PET-MAD-S 1.6 (machine-learned potential) gives B2NP [P3m1, #156] a lowest optical phonon at the zone centre (negative if imaginary) of 300.1 cm⁻¹. PET-OMAD-S+D3(BJ) (machine-learned potential) predicts that ordered MgS0.8Te0.2 [R3m, #160] has a lowest optical phonon at the zone centre (negative if imaginary) of 31.79 cm⁻¹. MACE-MPA-0 (machine-learned potential) predicts that AlIn2SbAs2 [P3m1, #156] has a lowest optical phonon at the zone centre (negative if imaginary) of 32.57 cm⁻¹. GGA-PBE predicts that ordered Cd0.5Zn0.5Te [R3m, #160] has a lowest optical phonon at the zone centre (negative if imaginary) of 35.44 cm⁻¹. GGA-PBEsol gives In2ScN3 [P3m1, #156] a lowest optical phonon at the zone centre (negative if imaginary) of 70.29 cm⁻¹. SevenNet-0 (machine-learned potential) gives Fe8TaW3 [P3m1, #156] a lowest optical phonon at the zone centre (negative if imaginary) of 79.48 cm⁻¹. PBE+D3(BJ) gives trigonal Se [P3221, #154] (+0.8% biaxial strain in the (0001) plane) a lowest optical phonon at the zone centre (negative if imaginary) of 123.9 cm⁻¹. SevenNet-0 (machine-learned potential) predicts that RuHfSr2O6 [P4/mmm, #123] has a lowest optical phonon at the zone centre (negative if imaginary) of 51.74 cm⁻¹. r²SCAN gives fluorite-type AuAl2 a lowest optical phonon at the zone centre (negative if imaginary) of 230.8 cm⁻¹. PET-OMAD-S (machine-learned potential) gives ordered W0.75Mo0.25Ge0.75Si1.25 [P4mm, #99] a lowest optical phonon at the zone centre (negative if imaginary) of 77.30 cm⁻¹. r²SCAN predicts that ordered Rb0.5K0.5Au [Fm-3m, #225] has a lowest optical phonon at the zone centre (negative if imaginary) of 33.97 cm⁻¹. GGA-PBE predicts that AlAg [P-6m2, #187] has a lowest optical phonon at the zone centre (negative if imaginary) of 122.8 cm⁻¹. r²SCAN gives B2 YZn [Pm-3m] (+2% biaxial strain in the (111) plane) a lowest optical phonon at the zone centre (negative if imaginary) of 133.1 cm⁻¹. GGA-PBEsol predicts that SnSe2 [P42/mnm, #136] has a lowest optical phonon at the zone centre (negative if imaginary) of -72.63 cm⁻¹. PET-OMat-S (machine-learned potential) gives NiCoSi4 [P4/mmm, #123] (+2% uniaxial strain along [001]) a lowest optical phonon at the zone centre (negative if imaginary) of 165.0 cm⁻¹. EAM (force field) gives AgNi [R-3m, #166] a lowest optical phonon at the zone centre (negative if imaginary) of 94.14 cm⁻¹. PET-OMAD-S+D3(BJ) (machine-learned potential) predicts that ordered SnSe0.75S1.25 [Cm, #8] has a lowest optical phonon at the zone centre (negative if imaginary) of 65.67 cm⁻¹. SevenNet-l3i5 (machine-learned potential) gives ScBa2SbO6 [P4/mmm, #123] a lowest optical phonon at the zone centre (negative if imaginary) of 88.14 cm⁻¹. GFN1-xTB (tight binding) gives zincblende Sn0.5Ge0.5 (-1.5% biaxial strain in the (001) plane) a lowest optical phonon at the zone centre (negative if imaginary) of 231.9 cm⁻¹. GGA-PBEsol gives alpha-B6O a lowest optical phonon at the zone centre (negative if imaginary) of 370.7 cm⁻¹, a mean electronic relative permittivity of 5.826 and a long-wavelength refractive index (mean over directions) of 2.414. MACE-MPA-0 (machine-learned potential) gives Ni3Au3Sn2 [Pmm2] a lowest optical phonon at the zone centre (negative if imaginary) of 22.25 cm⁻¹. SevenNet-0 (machine-learned potential) gives Al2Zn2CdO6 [R3m, #160] a lowest optical phonon at the zone centre (negative if imaginary) of 47.51 cm⁻¹. GGA-PBEsol predicts that Si [C2/m, #12] (+0.8% biaxial strain in the (001) plane) has a lowest optical phonon at the zone centre (negative if imaginary) of 76.18 cm⁻¹. GGA-PBEsol predicts that PdPt3 [Pm-3m] has a lowest optical phonon at the zone centre (negative if imaginary) of 128.1 cm⁻¹. GGA-PBEsol gives ordered Cd0.8Mg0.2Se [I-4m2, #119] a lowest optical phonon at the zone centre (negative if imaginary) of 33.85 cm⁻¹. PET-MAD-S 1.6 (machine-learned potential) gives TlAgTe [Pnma, #62] a lowest optical phonon at the zone centre (negative if imaginary) of 22.96 cm⁻¹. PET-OMat-S (machine-learned potential) gives ordered CuSe0.125S0.5Te0.375 [Cmm2, #35] a lowest optical phonon at the zone centre (negative if imaginary) of -109.2 cm⁻¹. MACE-MPA-0+D3(BJ) (machine-learned potential) predicts that HfGeO4 [Cmmm, #65] (+5.4% shear strain between [001] and [100]) has a lowest optical phonon at the zone centre (negative if imaginary) of 119.7 cm⁻¹. MEAM (force field) predicts that B2 PdAl (+0.8% uniaxial strain along [110]) has a lowest optical phonon at the zone centre (negative if imaginary) of 253.8 cm⁻¹. GGA-PBE predicts that ilmenite-type SnMgO3 [R-3, #148] has a lowest optical phonon at the zone centre (negative if imaginary) of 148.7 cm⁻¹, a mean electronic relative permittivity of 3.893 and a long-wavelength refractive index (mean over directions) of 1.973. GFN1-xTB (tight binding) predicts that ordered InP0.2As0.8 [I-4, #82] (+1% biaxial strain in the (001) plane) has a lowest optical phonon at the zone centre (negative if imaginary) of 41.23 cm⁻¹. PET-OMat-S (machine-learned potential) predicts that ZrNb4N5 [R-3m, #166] has a lowest optical phonon at the zone centre (negative if imaginary) of 86.45 cm⁻¹.